crystal	symmetry	system	theory	remark	result
wet-etch step in which aqueous H2O2 breaks the W-O bond of the WO3 cluster model WO2(OH)-OWO2OH while keeping its own O-O bond	-	3 additional explicit water molecules, 1 M etchant, pathway in which the metal first binds the incoming group	ωB97M-V/SMD//B3LYP-D4	this method missed its lab check; the metal has fewer neighbors than in many solids, so may react far more easily than its film; the metal may hold too few waters; ωB97M-V's barriers on metals are below measured ones; forms with a further bridge, which can be much lower, were left out	Gibbs free energy barrier at 25 °C (largest rise from the reactants or any preceding minimum) 58.4 kJ/mol; common logarithm of the transition-state theory (TST) rate per bond per second in 1 molar etchant at 25 °C 2.6
the reaction SiH2I2* → SiHI2* + H* on Si-terminated tetragonal MoSi2(112) precovered with 9.7 CO per nm²	-	1.24 nm² cell	harmonic transition-state theory on r2SCAN+rVV10//rev-vdW-DF2	the same calculation in rev-vdW-DF2 missed its lab check on clean surfaces' barriers; the layer has a lower arrangement that the search missed; the surface itself rearranges; counts from the reactant's rearranged layer; the top may be too high, as its layer is in a higher form than the reactant's; may include a further rebuilding of the surface	log10(s_r) at 300 °C, with s_r the reactive sticking coefficient without blocking by the layer -32.1
o-Hf0.5Zr0.5O2(100) on a-SiO2	-	Hf atom (bonded to 6 O at 1.94 to 2.54 Å and 1 H at 2.10 Å; bonded to the added H; 1.3 Å into the orthorhombic Hf0.5Zr0.5O2 from the interface) at an O vacancy with added H (charge -1; 0.3 Å into the amorphous SiO2 from the interface) in a stack	HSE06	one small model of the interface; the alloy is an ordered stand-in; atoms move off their sites	IAO partial charge on Hf in the ground state 1.38 e
reaction AlCpI2* → AlCpI* + I* on Al-terminated NiAl(100)	-	-	harmonic transition-state theory on r2SCAN+rVV10//rev-vdW-DF2	the same calculation in rev-vdW-DF2 missed its lab check on barriers	log10 of the fraction of gas-phase collisions with the surface that lead to reaction at 300 °C 0.0
alpha-quartz O2Si	P3221, no. 154	Al–Ge complex (Al(Si)–Ge(Si)), overall spin moment 1 μB when the defect charge is 0, 0 μB when it is -1	HSE06	such values missed their lab check	free-to-bound emission linewidth at 0 K (electron capture in charge state 0) 0.69 eV
InAlP2 (P-4m2) with Mg on 12.5% of the In sites (1.4×10²¹ cm⁻³)	-	ordered alloy, periodic array of neutral dopants, at the undoped r2SCAN lattice, no spin-orbit coupling	HSE06 on r2SCAN geometries	this method missed its lab check	m_opt,c of the pristine host under rigid-band hole doping to the same carrier concentration 0.690 m_e; optical mass for E ⊥ c in the rigid-band model of the undoped crystal at matched hole density 0.656 m_e
fcc Ag Σ9 (221)[1-10] symmetric tilt GB	-	0 K tensile test along the boundary normal without Poisson contraction, 80-site bicrystal, smallest width 5.8 Å, boundary separation 14 Å, cutoff energy 450 eV, strain referenced to the pristine bicrystal length, tensile positive	r2SCAN	-	stress along the loading direction at 0% strain -0.1 GPa; stress along the loading direction at 3% strain 3.4 GPa; stress along the loading direction at 6% strain 5.6 GPa; stress along the loading direction at 9% strain 7.5 GPa
diamond cubic Si	Fd-3m, no. 227	Ge–N complex (Ge(Si)–N(i)), overall spin moment 0 μB when the defect charge is +1, 1 μB when it is 0	HSE06	from an extrapolated curve; such barriers missed their lab check, and real ones can be far lower	classical hole trapping barrier from configuration-coordinate potential energy curves, defect charge 0 before capture 0.67 eV
SiOₓ glass (x = 1.75, simulated as Si40O70)	-	reaction Si-Si + NH3 → Si-NH2 + H-Si of one molecule with one Si-Si bond, at one 2.37 Å bond picked for a low transition state, with the attacked Si bonded to 2 O and 2 Si, and the leaving Si to 3 O and 1 Si at angles of 103°, 112° and 117° to the bond, at the transition state	r2SCAN+rVV10	the glass is a bond-switching model; other bonds change too	Bader charge on Si at the site of attack 2.58 e; q_Bader(leaving Si) 2.86 e; AIM charge on the nitrogen atom from the reactant molecule -1.46 e; Bader charge on the transferred H atom -0.51 e
ordered Hf0.5Zr0.5O2	Pc, no. 7	F–La complex (F(O)–La(Hf)), polar orthorhombic phase, Hf and Zr in alternate (001) planes, charge -2, on the O site with 2 Zr at 2.04 to 2.16 Å and 1 Hf at 2.13 Å, atom: Zr with 6 O at 2.10 to 2.54 Å and 1 F at 2.17 Å, 2.2 Å from the defect	r2SCAN	-	ground-state Bader charge of Zr 2.19 e; Bader charge difference Δq of Zr (defective minus pristine crystal) -0.48 e
bare WC(0001), ending in W	-	ordered monolayer of the carboxylic acid C11H5F17O2 (R-COOH → RCOO* + ½ H2, R = 1H,1H,2H,2H-perfluorodecyl), 3.42 molecules per nm², 1 per cell	rev-vdW-DF2	a carboxylate has bent over, and binds through its carbon too	count of tail torsion angles in the gauche state 0 per cell; mean count of surface attachment bonds 5 per molecule; mean bonding distance between oxygen in the molecule and tungsten in the surface 2.03 Å; mean bonding distance between carbon in the molecule and tungsten in the surface 2.52 Å
Si4O5N2 in the amorphous state	-	reaction Si-O + H2 → Si-H + H-O of one molecule with one Si-O bond, at one 1.69 Å bond picked for a low transition state, with the attacked Si bonded to 3 N and 1 O, and the leaving O to 2 Si at an angle of 94° to the bond, before the molecule comes	r2SCAN+rVV10	a learned potential made the glass	Bader charge on Si at the site of attack 3.09 e; q_Bader(leaving O) -1.61 e
hydrogenated amorphous silicon, with 10% H (modelled as H12Si108)	-	reaction Si-Si + CH3OH → Si-OCH3 + H-Si of one molecule with one Si-Si bond, at one 2.43 Å bond picked for a low product, with the attacked Si bonded to 4 Si, and the leaving Si to 4 Si at angles of 62°, 91° and 119° to the bond	r2SCAN+rVV10	a learned potential made the glass; a higher saddle may lie on the way	calculated E_g(Γ) at the transition state 0.86 eV
amorphous indium-gallium oxide (2:1 In:Ga)	-	O atom (bonded to 3 In and 1 Ga; 2.43 Å from the defect) at an O vacancy holding one H (charge -1; as H on metal; the missing O was bonded to 2 In and 1 Ga; nearest metals Ga at 1.5 Å, In at 2.0 Å, In at 2.6 Å, In at 3.2 Å and Ga at 3.2 Å)	LAK on r2SCAN geometries	such values missed their lab check; a learned potential made the glass; it may ionize in a larger cell; metals trap two of the electrons, and in HSE06 such forms are almost never as stable as charge +1	C_Q(¹⁷O) 2.27 MHz
orthorhombic (Pca2_1) Hf0.5Zr0.5O2(001) ferroelectric capacitor with W(110) electrodes at zero bias	-	8 cation layers thick, ordered alloy, bcc W strained to match the film, abrupt single-domain model, polarization referenced to cubic fluorite, top interface with all outermost cations replaced by La and 1/2 O removed per outermost cation, polarization pointing away from that interface	RPBE on r2SCAN+rVV10 geometries	not checked against measurements	change in conduction band offset at the top electrode relative to the stoichiometric interface 0.71 eV
reaction Hf(MeCp)(CH3)* → Hf(CH3)* + (MeCp)* on Si-terminated HfSi(210) (axes b < c < a)	-	-	optB88-vdW//rev-vdW-DF2	the same calculation in rev-vdW-DF2 missed its lab check	activation energy from the adsorbed reactant 2.15 eV
CuBe intermetallic	Pm-3m, no. 221	(1 1 1) facet, Be termination, Cu site 0.62 Å deeper than the outermost atom, 15.4 Å slab with Cu-terminated back face, cleaved at a 0.77 Å interplanar gap, geometry optimized with 1×1 periodicity	r2SCAN	-	outward relaxation relative to the bulk-terminated position -0.09 Å; lateral atomic relaxation from the bulk-truncated position 0.00 Å; net Bader charge -2.28 e; minimum Cu-Be distance 2.226 Å
C2H5OH(ads) on clean Ru(10-10)	-	1.09 intact molecules per nm²	r2SCAN+rVV10	-	d_min(O_ads-Ru_surf) 2.21 Å; d_min(H_ads-Ru_surf) 2.05 Å; largest C-H bond length change upon adsorption 0.030 Å; largest C-O bond length change upon adsorption 0.019 Å; largest O-H bond length change upon adsorption 0.011 Å
the gas-phase abstraction SiH2Cl2 + F → SiHCl2 + HF	-	-	ωB97X-D3(BJ)	-	d(F–H) of the new bond in the second product 0.93 Å; BO_Mayer(F–H) of the new bond in product 2 0.97; partial atomic charge of fluorine in the second product (Hirshfeld method) -0.22 e
amorphous Al2O3 surface with OH at an areal density of 7.2 nm⁻²	-	N atom (bonded to 2 C and W, and to Al of the surface) of intact adsorbed W(NtBu)2(NMe2)2, surface concentration Γ = 0.45 nm⁻²	r2SCAN ΔSCF on r2SCAN+rVV10 geometries	not checked against measurements; one small patch, and a learned potential made the glass; the surface is metastable, as it has a lower form; at best metastable, as a reacted form is lower	shift in N 1s binding energy relative to N bonded to 2 C and W in gaseous BTBMW 0.23 eV; initial-state part of the N 1s shift (relative to N bonded to 2 C and W in gaseous W(NtBu)2(NMe2)2) 0.74 eV; final-state (screening) part of the N 1s shift (relative to N bonded to 2 C and W in gaseous W(NtBu)2(NMe2)2) -0.51 eV
clean (0001) surface of β-Si3N4	-	Si atom (bonded to 4 C) of intact adsorbed SiMe4, surface concentration Γ = 0.67 nm⁻²	HSE06 ΔSCF on r2SCAN+rVV10 geometries	not checked against measurements; the surface is metastable, as it has a lower form; at best metastable, as a reacted form is lower	core-level Si 2p3/2 binding-energy shift (relative to Si bonded to 4 C in gaseous SiMe4) 0.98 eV
W	Im-3m, no. 229	S_W at the 71° mixed 1/2⟨111⟩ dislocation, b = 1/2⟨111⟩, line direction ⟨111⟩, slip plane (110), defect spacing of 8.2 Å along the line	PBEsol	the same calculation in r2SCAN missed its lab check	segregation energy to the dislocation, sign chosen so that positive means attraction 2.15 eV
a single In adatom on bare cubic TaN(100), distorted	-	-	transition-state theory on rev-vdW-DF2	the same calculation in r2SCAN+rVV10 missed its lab check on barriers; a soft, vacancy-free slab, unlike the real crystal	adatom hop rate per path along the second-easiest diffusion direction at 25 °C 1.2e+06 s⁻¹; adatom hop rate per path along the second-easiest diffusion direction at 100 °C 2e+07 s⁻¹; adatom hop rate per path along the second-easiest diffusion direction at 250 °C 4.8e+08 s⁻¹; adatom hop rate per path along the second-easiest diffusion direction at 400 °C 2.8e+09 s⁻¹
TaCl5* + Al* → TaCl4* + AlCl* step on Al-terminated Al3Ta(110) bearing an Al precoverage of 17.2 atoms per nm²	-	in-plane cell area 1.4 nm²	harmonic transition-state theory on optB88-vdW//rev-vdW-DF2	the same calculation in rev-vdW-DF2 missed its lab check on clean surfaces' barriers; an adsorbed state may be short-lived; may be too fast, as any rise to the separated fragments isn't counted	log10 of the forward rate constant in site⁻¹ s⁻¹ at 200 °C and unit coverages 12.8; log10 of the forward rate constant in site⁻¹ s⁻¹ at 300 °C and unit coverages 13.0; log10 of the forward rate constant in site⁻¹ s⁻¹ at 400 °C and unit coverages 13.1